Simulation summary

thermally activated ALD of molybdenum on Mo(110) with [Mo(η6-PhEt)2] in the first half-cycle and H2 in the second (doses: 10 Pa for 2 s then 100 Pa for 10 s, with 5 s purges, PhEt: ethylbenzene) was studied in a mean-field microkinetic model on optB88-vdW//rev-vdW-DF2 (worse than guessing on published processes) (remark: this model missed its lab check; the model has no sink for the precursor's carbon, so any that stays limits growth; no growth of Mo, with solid MoC favoured; that may be false, as this functional puts deposition too far uphill), where its net number of Mo atoms deposited per unit area per cycle at 300 °C equals 0.00 atoms/nm².
Within a mean-field microkinetic model on RPBE//rev-vdW-DF2 (worse than guessing on published processes), thermal ALD of MoSi2 films on a (10-11)-oriented, Si-terminated hexagonal MoSi2 substrate by successive exposures to MoO2Cl2 and SiH3CH3 (doses: 10 Pa for 2 s then 100 Pa for 10 s, with 5 s purges) (remark: this model missed its lab check; some by-products' volatility is assumed; saturation is unsure, as dense layers rebuild the surface; no growth of MoSi2, with solid SiO2 favoured; that may be false, as this functional puts deposition too far uphill) is found to have a net number of Mo atoms deposited per unit area per cycle at 100 °C of 0.00 atoms/nm², a net number of Si atoms deposited per unit area per cycle at 100 °C of 0.00 atoms/nm², a net number of Mo atoms deposited per unit area per cycle at 200 °C of 0.00 atoms/nm², a net number of Si atoms deposited per unit area per cycle at 200 °C of 0.00 atoms/nm², a net number of Mo atoms deposited per unit area per cycle at 300 °C of 0.00 atoms/nm² and a net number of Si atoms deposited per unit area per cycle at 300 °C of 0.00 atoms/nm².